Computed values

- MgCu5Ga2 (P4/mmm, #123): r²SCAN Fermi-level DOS projected onto Cu 3d orbitals (per eV per Cu atom) 0.087, Fermi-level DOS projected onto Ga 4s orbitals (per eV per Ga atom) 0.070, Fermi-level DOS projected onto Ga 4p orbitals (per eV per Ga atom) 0.43
- SrRuAgP (P4/nmm, #129): r²SCAN Fermi-level DOS projected onto Sr 4d orbitals (per eV per Sr atom) 0.50, Fermi-level DOS projected onto Ru 4d orbitals (per eV per Ru atom) 0.49, Fermi-level DOS projected onto Ag 4d orbitals (per eV per Ag atom) 0.028, Fermi-level DOS projected onto P 3p orbitals (per eV per P atom) 0.22
- CrMn4Co10Ga5 (R-3m): r²SCAN Fermi-level DOS projected onto Cr 3d orbitals (per eV per Cr atom) 1.14, Fermi-level DOS projected onto Mn 3d orbitals (per eV per Mn atom) 0.44, Fermi-level DOS projected onto Co 3d orbitals (per eV per Co atom) 0.57, Fermi-level DOS projected onto Ga 4s orbitals (per eV per Ga atom) 0.022, Fermi-level DOS projected onto Ga 4p orbitals (per eV per Ga atom) 0.14
- Pd5Pt6Al (Immm, #71): r²SCAN Fermi-level DOS projected onto Pd 4d orbitals (per eV per Pd atom) 1.21, Fermi-level DOS projected onto Pt 5d orbitals (per eV per Pt atom) 1.28, Fermi-level DOS projected onto Al 3p orbitals (per eV per Al atom) 0.14
- Fe4NiIr7 (P-3m1, #164): r²SCAN Fermi-level DOS projected onto Fe 3d orbitals (per eV per Fe atom) 0.77, Fermi-level DOS projected onto Ni 3d orbitals (per eV per Ni atom) 0.92, Fermi-level DOS projected onto Ir 5d orbitals (per eV per Ir atom) 0.88
- Pd5PtAl6 (Immm, #71): r²SCAN Fermi-level DOS projected onto Pd 4d orbitals (per eV per Pd atom) 0.20, Fermi-level DOS projected onto Pt 5d orbitals (per eV per Pt atom) 0.26, Fermi-level DOS projected onto Al 3p orbitals (per eV per Al atom) 0.29
- La6Bi3SbSe2 (C2/m): r2SCAN+rVV10 Fermi-level DOS projected onto La 5d orbitals (per eV per La atom) 0.55, Fermi-level DOS projected onto La 4f orbitals (per eV per La atom) 0.10, Fermi-level DOS projected onto Bi 6s orbitals (per eV per Bi atom) 0.002, Fermi-level DOS projected onto Bi 6p orbitals (per eV per Bi atom) 0.095, Fermi-level DOS projected onto Sb 5s orbitals (per eV per Sb atom) 0.003, Fermi-level DOS projected onto Sb 5p orbitals (per eV per Sb atom) 0.087
- Rh5CuAl6 (Immm, #71): r²SCAN Fermi-level DOS projected onto Rh 4d orbitals (per eV per Rh atom) 0.37, Fermi-level DOS projected onto Cu 3d orbitals (per eV per Cu atom) 0.11, Fermi-level DOS projected onto Al 3p orbitals (per eV per Al atom) 0.18
- WMoRh4 (C2/m, #12): r²SCAN Fermi-level DOS projected onto W 5d orbitals (per eV per W atom) 0.69, Fermi-level DOS projected onto Mo 4d orbitals (per eV per Mo atom) 0.85, Fermi-level DOS projected onto Rh 4d orbitals (per eV per Rh atom) 1.00
- La2Ru3RhGe4 (P-4m2, #115): r²SCAN Fermi-level DOS projected onto La 5d orbitals (per eV per La atom) 0.57, Fermi-level DOS projected onto La 4f orbitals (per eV per La atom) 0.067, Fermi-level DOS projected onto Ru 4d orbitals (per eV per Ru atom) 0.45, Fermi-level DOS projected onto Rh 4d orbitals (per eV per Rh atom) 0.25, Fermi-level DOS projected onto Ge 4s orbitals (per eV per Ge atom) 0.028, Fermi-level DOS projected onto Ge 4p orbitals (per eV per Ge atom) 0.19
- Mg2In5 (C2/c, #15): r²SCAN Fermi-level DOS projected onto In 5s orbitals (per eV per In atom) 0.14, Fermi-level DOS projected onto In 5p orbitals (per eV per In atom) 0.39
- LaMgZnAl (F-43m, #216): r²SCAN Fermi-level DOS projected onto La 5d orbitals (per eV per La atom) 0.35, Fermi-level DOS projected onto La 4f orbitals (per eV per La atom) 0.15, Fermi-level DOS projected onto Zn 3d orbitals (per eV per Zn atom) 0.005, Fermi-level DOS projected onto Al 3p orbitals (per eV per Al atom) 0.25
- Ce3N2Te2 (C2/m): r²SCAN Fermi-level DOS projected onto Ce 5d orbitals (per eV per Ce atom) 0.11, Fermi-level DOS projected onto Ce 4f orbitals (per eV per Ce atom) 3.52, Fermi-level DOS projected onto N 2p orbitals (per eV per N atom) 0.017, Fermi-level DOS projected onto Te 5s orbitals (per eV per Te atom) 0.002, Fermi-level DOS projected onto Te 5p orbitals (per eV per Te atom) 0.043
- La3Mg3IrPt2 (P-62m, #189): r²SCAN Fermi-level DOS projected onto La 5d orbitals (per eV per La atom) 1.05, Fermi-level DOS projected onto La 4f orbitals (per eV per La atom) 0.12, Fermi-level DOS projected onto Ir 5d orbitals (per eV per Ir atom) 0.35, Fermi-level DOS projected onto Pt 5d orbitals (per eV per Pt atom) 0.13
- Hf5VFe4 (P4/mmm, #123): r²SCAN Fermi-level DOS projected onto Hf 5d orbitals (per eV per Hf atom) 0.20, Fermi-level DOS projected onto V 3d orbitals (per eV per V atom) 0.18, Fermi-level DOS projected onto Fe 3d orbitals (per eV per Fe atom) 0.34
- SrNiPdSn2 (I-4m2): r²SCAN Fermi-level DOS projected onto Sr 4d orbitals (per eV per Sr atom) 0.48, Fermi-level DOS projected onto Ni 3d orbitals (per eV per Ni atom) 0.79, Fermi-level DOS projected onto Pd 4d orbitals (per eV per Pd atom) 0.28, Fermi-level DOS projected onto Sn 5s orbitals (per eV per Sn atom) 0.053, Fermi-level DOS projected onto Sn 5p orbitals (per eV per Sn atom) 0.50
- Ti2MoSi (P4/mmm, #123): r²SCAN Fermi-level DOS projected onto Ti 3d orbitals (per eV per Ti atom) 0.48, Fermi-level DOS projected onto Mo 4d orbitals (per eV per Mo atom) 0.34, Fermi-level DOS projected onto Si 3p orbitals (per eV per Si atom) 0.028
- CaZrP2 (R-3m, #166): r²SCAN Fermi-level DOS projected onto Ca 3d orbitals (per eV per Ca atom) 0.069, Fermi-level DOS projected onto Zr 4d orbitals (per eV per Zr atom) 0.15, Fermi-level DOS projected onto P 3p orbitals (per eV per P atom) 0.099
- SrTa2Nb2O6 (P4/mmm, #123): r²SCAN Fermi-level DOS projected onto Sr 4d orbitals (per eV per Sr atom) 0.029, Fermi-level DOS projected onto Ta 5d orbitals (per eV per Ta atom) 0.64, Fermi-level DOS projected onto Nb 4d orbitals (per eV per Nb atom) 0.17, Fermi-level DOS projected onto O 2p orbitals (per eV per O atom) 0.033
- Fe14CoGe (Cmmm, #65): r²SCAN Fermi-level DOS projected onto Fe 3d orbitals (per eV per Fe atom) 0.44, Fermi-level DOS projected onto Co 3d orbitals (per eV per Co atom) 0.24, Fermi-level DOS projected onto Ge 4s orbitals (per eV per Ge atom) 0.041, Fermi-level DOS projected onto Ge 4p orbitals (per eV per Ge atom) 0.26
- CaAu4Al4 (P4_2/nmc, #137): r²SCAN Fermi-level DOS projected onto Ca 3d orbitals (per eV per Ca atom) 0.39, Fermi-level DOS projected onto Au 5d orbitals (per eV per Au atom) 0.069, Fermi-level DOS projected onto Al 3p orbitals (per eV per Al atom) 0.37
- YGeSe (P4/nmm, #129): r²SCAN Fermi-level DOS projected onto Y 4d orbitals (per eV per Y atom) 0.33, Fermi-level DOS projected onto Ge 4s orbitals (per eV per Ge atom) 0.033, Fermi-level DOS projected onto Ge 4p orbitals (per eV per Ge atom) 0.43, Fermi-level DOS projected onto Se 4p orbitals (per eV per Se atom) 0.066
- NbPt2 (Immm): r²SCAN Fermi-level DOS projected onto Nb 4d orbitals (per eV per Nb atom) 0.80, Fermi-level DOS projected onto Pt 5d orbitals (per eV per Pt atom) 0.28
- RbKZn2BiAs (P3m1, #156): r2SCAN+rVV10 Fermi-level DOS projected onto Zn 3d orbitals (per eV per Zn atom) 0.004, Fermi-level DOS projected onto Bi 6s orbitals (per eV per Bi atom) 0.00, Fermi-level DOS projected onto Bi 6p orbitals (per eV per Bi atom) 0.19, Fermi-level DOS projected onto As 4s orbitals (per eV per As atom) 0.013, Fermi-level DOS projected onto As 4p orbitals (per eV per As atom) 0.018